## orthorhombic CsNa2H3 in Immm, No. 71
SevenNet-l3i5 (machine-learned potential) results
shear modulus (Hill average): 10.53 GPa
Young's modulus (Hill average): 26.66 GPa
Poisson's ratio (Hill average): 0.265
longitudinal speed of sound in a polycrystal: 3.667 km/s
transverse speed of sound in a polycrystal: 2.073 km/s
elastic Debye temperature: 250.7 K

## MgScS2 in R-3m, (11-20) surface, 10.8 Å film
mBEEF results
density of states within about 0.2 eV of the Fermi level: 0.632 states/eV per atom

## orthorhombic SrZn2Al5 in Immm, No. 71, (010) slab, slab thickness = 14.6 Å
vdW-DF results
work function: 3.65 eV

## monoclinic VSbO5 in C2/c, No. 15
B3PW91 results
computed widest gap near the Fermi level: 3.725 eV
computed gap between filled and empty levels: 3.725 eV